Computed values

| compound | system | theory | remark | defect-induced initial-state As 3d binding-energy shift averaged over 2 atoms 3.4 Å from the defect center [eV] | change in initial-state In 3d binding energy caused by the defect at one atom 3.5 Å from its centre [eV] | change in initial-state Ga 2p binding energy caused by the defect at one atom 3.6 Å from its centre [eV] | change in initial-state Al 2p binding energy caused by the defect at one atom 3.8 Å from its centre [eV] | change in initial-state O 1s binding energy caused by the defect at one atom 3.9 Å from its centre [eV] | change in initial-state In 3d binding energy caused by the defect at one atom 3.9 Å from its centre [eV] |
|---|---|---|---|---|---|---|---|---|---|
| Al2O3 on the As-terminated (001) face of In0.5Ga0.5As | regular As-As bond with added H (charge +1; 1.4 Å into the In0.5Ga0.5As from the interface; nearest its centre are H at 0.6 Å, As at 1.9 Å and As at 2.3 Å) in a stack | PBEsol on HSE06 geometries | atoms' shifts narrowly missed their lab check; one small model of the interface; the alloy is an ordered stand-in | 0.28 | 0.19 | 0.15 | 0.17 | 0.27 | 0.16 |